Calculated properties

According to hybrid DFT (HSE06), BaLiBi in P63/mmc (+1.8% shear strain between [0001] and [1-100]) has a calculated E_g of 1.1 eV.

At the hybrid DFT (HSE06) level, HgBe3S3Te in R3m shows a calculated E_g of 0.0 eV.